DFT results

[SevenNet-l3i5 (machine-learned potential)] Na3VO4 (I-42m), +2.4% biaxial strain in the (001) plane: cell volume per atom = 15.7 Å^3/atom